Computed values

compound; symmetry; method; electrons per atom (filled shells, Ni 3d); band centre from the valence band top (filled shells, Ni 3d) [eV]; electrons per atom (filled shells, Fe 3d); band centre from the valence band top (filled shells, Fe 3d) [eV]; electrons per atom (filled shells, V 3d); band centre from the valence band top (filled shells, V 3d) [eV]
Ni2Fe3V(PO4)6; R3; r²SCAN+U; 8.2; -2.78; 5.6; -5.56; 2.8; -4.44